[rev-vdW-DF2] SiN(a) → N(a) + Si(a) dissociation step on the Ru(0001) facet: N-Si distance in the transition state (breaking bond) = 2.33 Å, magnitude of the transition state's imaginary frequency (rigid slab) = 162 cm-1, net Bader charge on the adsorbate in the transition state = -0.36 e, zero-point correction to the forward barrier = -0.01 eV
[rev-vdW-DF2] the reaction SiCl3N(C(CH3)(NCH3))(CH3)* → Me-amd* + SiCl3* on Ni-terminated δ-Ni2Si(100) (axes b < a < c), Me-amd: N,N'-dimethylacetamidinate (remark: DFT didn't follow the whole path; further bonds break past the saddle): N-Si distance in the transition state (breaking bond) = 2.81 Å, magnitude of the transition state's imaginary frequency (rigid slab) = 28 cm-1, net Bader charge on the adsorbate in the transition state = -0.56 e, zero-point correction to the forward barrier = -0.06 eV
[rev-vdW-DF2] SiClN(C(CH3)(NCH3))(CH3)* → Me-amd* + SiCl* on the Si-terminated NiSi2(111) surface, Me-amd: N,N'-dimethylacetamidinate: N-Si distance in the transition state (breaking bond) = 2.72 Å, magnitude of the transition state's imaginary frequency (rigid slab) = 106 cm-1, net Bader charge on the adsorbate in the transition state = -0.68 e, zero-point correction to the forward barrier = -0.05 eV
[rev-vdW-DF2] elementary step SiF3N(CH3)2* → N(CH3)2* + SiF3* over the Si termination of C49-TiSi2(021) indexed with a < c < b (remark: DFT didn't follow the whole path): N-Si distance in the transition state (breaking bond) = 2.24 Å, magnitude of the transition state's imaginary frequency (rigid slab) = 124 cm-1, net Bader charge on the adsorbate in the transition state = -0.81 e, zero-point correction to the forward barrier = -0.02 eV